[PBE] Hf3ZrO8 (Amm2), +3.6% shear strain between [010] and [100]: strain energy = 7.675 meV atom⁻¹, shear stress τ = 5.977 GPa
[PBE] tetragonal Li2TaNbO6 (No. 83): C33 = 468.6 GPa, C44 = 67.03 GPa, Hill-averaged Poisson ratio = 0.225, aggregate compressional wave velocity V_P = 7.125 km s⁻¹, polycrystalline shear wave velocity = 4.245 km s⁻¹, θ_D from elastic constants = 618.5 K
[r²SCAN] NbWS2Se2, ultrathin sheet (remark: doubtful): work function = 5.56 eV
[r²SCAN] monoclinic Sn4S2SeTe (No. 12), +0.5% biaxial strain in the (100) plane: volume = 27.2 Å3/atom
[PBE] tetragonal Ti2CN (No. 123): DOS near E_F (about ±0.2 eV) = 0.309 states/eV per atom, mean carrier speed at the Fermi energy = 6.091 10⁵ m/s
[PBE] cubic perovskite strontium stannate: lowest Γ-point phonon frequency excluding acoustic modes (imaginary reported as negative) = 61.09 cm-1
[PBE] trigonal GeSi5 (No. 156): heat of formation = 0.01 eV atom⁻¹
[GLLB-SC] tetragonal silica (SiO2) (No. 139), +1.5% biaxial strain in the (001) plane: average electron effective mass = 0.63 m₀ [experiment: SiO2 (amorphous): electron mass = 0.5 m_e (film, tunnelling effective mass, thermally grown thin oxide, Fowler-Nordheim tunnelling)]